First-principles data

With PET-MAD-S 1.6 (machine-learned potential), we obtain for monoclinic GeSi3 (P2/m) a volume of 20.8 Å³ per atom.